Simulation summary

hydroxylated alpha-Al2O3 (0001) carrying 15.3 × 10¹⁴ bridging OH/cm², band of the O-H stretch of weakly hydrogen-bonded OH bonded to two Al (2 modes per cell) at the reacting site after the step O-H* + SiMe3(NMe2) → O-SiMe3* + HNMe2, lateral cell size 1.4 nm² | r2SCAN+rVV10 (remark: not checked against measurements; the product may have lower forms) | IR intensity per cell with the field normal to the surface 99 km/mol
Si(100)-(2×1)-H phase with all dimers doubly occupied as H–Si–Si–H, band of the symmetric C-H stretch of CH3 bonded to C (one mode per cell) at the reacting site after the step Si-H* + Hf(NEtMe)4 → Si-NEtMe* + HfH(NEtMe)3, lateral cell size 1.2 nm² | PBEsol (remark: not checked against measurements; the product may have lower forms; rough, from few k-points) | per-cell infrared absorption intensity summed over x and y in the surface plane 4.0 km/mol
amorphous SiO2 surface with 4.1 OH groups per nm², band of the bend of OH bonded to Si (the lower in wavenumber of 2 such; one mode per cell) at the reacting site before the step O-H* + O-Hf(C5H5)(NMe2)2* → (O)2Hf(C5H5)(NMe2)* + HNMe2 (earlier: HfCp(NMe2)3 binds at O-H and loses NMe2 as HNMe2), lateral cell size 1.5 nm² | PBEsol (remark: not checked against measurements; one small patch, and a learned potential made the glass; rough, from few k-points) | per-cell infrared absorption intensity summed over x and y in the surface plane 31 km/mol
β-Si3N4(0001) functionalized with NH2 at 6.0/nm² and NH at 6.0/nm², band of the C-H stretch of CH3 bonded to N (mixed with the symmetric C-H stretch of CH3 bonded to N; the 3rd highest in wavenumber of 3 such; 2 modes per cell) at the reacting site after the step N-H* + HfCp(NMe2)3 → N-Hf(C5H5)(NMe2)2* + HNMe2, lateral cell size 1.5 nm² | PBEsol (remark: not checked against measurements; the product may have lower forms) | IR intensity per cell with the field normal to the surface 40 km/mol
AlN(10-10) fully covered with Al–NH2 and N–H groups (one adsorbate per top-layer Al or N), band of the scissor of NH2 bonded to Al (one mode per cell) at the reacting site after the step N-H* + SiMe3(NMe2) → N-SiMe3* + HNMe2, lateral cell size 0.9 nm² | r2SCAN+rVV10 (remark: not checked against measurements; the product may have lower forms) | IR intensity per cell with the field normal to the surface 6.1 km/mol